Computed values

## TaSbO4(0 1 0) surface [P-1, triclinic]
r2SCAN results
E_surf: 0.67 J/m2

## CdZn3S4 [P-43m]
r2SCAN results
Debye average elastic wave velocity (v_m): 2.87 km s⁻¹
maximum speed of sound in any direction: 5.42 km s⁻¹
minimum acoustic velocity v_min over all propagation directions: 2.01 km s⁻¹
longitudinal acoustic impedance of the polycrystalline aggregate: 22.0 MRayl
Cahill–Watson–Pohl κ_L,min at T = 300 K: 0.69 W/m-K

## C15 Rh2Gd
r2SCAN results
magnetic moment per atom: 2.34 μB/atom
lab value: saturation moment per atom 2.27 μB (cubic Laves)

## Ba3B2S6 [C2/c, monoclinic]
HSE06 results
calculated E_g (direct): 3.13 eV
calculated band-gap energy (incl. SOC): 3.12 eV

## Pd5Al6 [Immm], (112) surface
r2SCAN results
E_surf: 1.42 J/m2

## elpasolite HoNaCs2Cl6
the Bethe-Salpeter equation (on r²SCAN's bands) results
BSE-calculated electron–hole binding energy of the lowest-lying spin-singlet exciton: 1.784 eV
exciton singlet–triplet splitting: 207.6 meV
oscillator strength f of the lowest-energy bright exciton, maximized over light polarization: 2.9 per nm³
total oscillator strength of the lowest bright exciton: 2.85 per nm³
energy difference ΔE between the first non-dark singlet state and the lowest singlet state: 387 meV
splitting between the lowest singlet and the lowest bright exciton: 387 meV

## Al2Ti5C3 MAX phase
r2SCAN results
ρ: 4.16 g/cc
decomposition energy (negative if stable): 0 meV atom⁻¹
atomisation energy per atom: 6.19 eV atom⁻¹
D(E_F): 0.31 per eV per atom

## Pt4Si [P4/nmm]
r²SCAN+rVV10 results
B_0: 252 GPa